Calculated properties

CrPAs (space group C2/m, monoclinic); GGA-PBEsol; DOS near E_F (about ±0.4 eV): 0.367 states/eV per atom
Na2LiGa3S3Se3 (space group P31m), (10-10) surface, 16.7 Å film; PET-OMAD-S (machine-learned potential) (remark: doubtful: the cells may differ in a second way, such as a distortion that only some of them made, so their differences needn't come from the stated change); surface energy: 0.06 J m-2
In2Ga2Se3Te (space group P3m1), neutral In-on-Ga antisite (next to 1 In and 3 Se), 32-atom cell, from the pure elements; vdW-DF-C09; ΔE_f: 0.05 eV
Si5GeN8 (space group R-3m); MACE-MPA-0 (machine-learned potential); average volume per atom: 8.7 Å^3/atom
SiGe (space group Amm2), under -1.2% of biaxial strain in the (100) plane ({110} on the underlying cubic axes); rev-vdW-DF2; calculated largest gap near E_F: 0.327 eV; calculated HOMO-LUMO gap: 0.327 eV; vs observed: Si0.5Ge0.5 (alloy, amorphous): optical gap 1.43 eV (film, hydrogenated a-Si,Ge:H, about 50 at.% Ge, magnetron sputtered, Tauc plot)
TiS2 (titanium sulfide) (space group P-3m1, trigonal), 2D slab, 3 layers; LDA; electron work function: 6.10 eV
t-Te, (0001) surface plane, 17.9 Å film; PET-MAD-S 1.6 (machine-learned potential); surface energy: 0.50 J m-2
WC-type MoN (space group P-6m2, hexagonal), (11-20) surface plane, 5.7 Å film; GGA-PBEsol; mean nearest-neighbor separation: 2.072 angstrom; geometric slab thickness excluding atomic radii: 4.112 angstrom; closest atom–atom distance: 2.041 angstrom
TiTaGe2 (titanium tantalum germanide) (space group Amm2, orthorhombic), (010) surface plane, 7.6 Å film; GGA-PBE; surface energy: 1.59 J m-2
Al2SeS (space group Pmn21, orthorhombic), (100) surface plane, 9.4 Å film; HSE06@PBE; electron affinity: 3.88 eV
InGaN2 (indium gallium nitride) (space group Pmc21, orthorhombic), (010) surface plane, 11.7 Å film; PBE0@PBE; electron affinity: 4.15 eV
Cs2AgInCl6 double perovskite, neutral silver on the cesium site (Ag_{Cs}), 30-atom cell; GGA-PBE; average nearest-neighbor outward relaxation at the defect site: 0.008 angstrom; maximum atomic displacement in the host lattice: 0.306 angstrom
CV2, (10-10) surface slab, about 10 Å thick, with Ta for the outermost V; GGA-PBEsol; electron work function: 3.83 eV
K4HgP2 (potassium mercury phosphide) (space group R-3m, rhombohedral), substitutional strontium on the potassium site (Sr_{K}) (10-fold site), 1 in 16; PBE+D3; calculated largest gap near E_F: 0.918 eV; calculated HOMO-LUMO gap: 0.000 eV
Hg2STe (space group R3m, rhombohedral); LAK; DOS near E_F (about ±0.4 eV): 0.058 states/eV per atom
PbAl2SnO6 (lead aluminum tin oxide) (space group R3, rhombohedral); mBJ; directional harmonic mean hole mass ⟨1/m_h*⟩⁻¹: 1.984 m_0